Simulation summary

r²SCAN run on GaAs [F-43m], Ga vacancy at the As core of the perfect 60° dislocation, Burgers vector 1/2⟨110⟩, line along ⟨110⟩, glide plane (111), core structure: glide set, with a 5/7 ring and a single period, one defect per 16.0 Å of line finished: distance from the dislocation core center to the most stable site, q = +1 = 0.6 Å